Computed values

Task: estimate the r2SCAN result for ordered Sr0.75Ca0.25PdP in Pmm2.
Answer: Sr–neighbour distance averaged over the 10 closest atoms 3.240 Å